Mg$_{2}$Cr$_{3}$GaS$_{8}$ (space group R$\bar{3}$m), neutral Mg vacancy, 28-atom supercell, referenced to the pure elements
functional: DFT (r2SCAN)
remark: not the ground state
defect formation enthalpy ΔH$_{f}$: 4.90 eV

Zr2Pt3NiSi4 (space group P-4m2), neutral Ni vacancy, 40-atom cell, from the pure elements
functional: SOGGA
remark: doubtful: it includes the strain energy of another functional's geometry
defect formation enthalpy ΔH$_{f}$: 1.92 eV

chalcopyrite AgAlS$_{2}$, Ni on the Ag site, 1 out of 8
functional: RS-DDH
calculated width of the largest electronic gap close to E$_{F}$: 2.804 eV
calculated highest occupied to lowest unoccupied eigenvalue gap: 2.804 eV
total spin magnetic moment of the cell: 1 μB
largest local magnetic moment (spin contribution): 0.931 μB
measured: undoped AgAlS2 (chalcopyrite, I-42d): band gap = 3.13 eV

In$_{4}$PAs$_{2}$Sb (space group P1), neutral Cu at an interstitial site, 32-atom supercell, referenced to the pure elements
functional: DFT-LDA
remark: doubtful: it includes the strain energy of another functional's geometry
defect formation enthalpy ΔH$_{f}$: 1.29 eV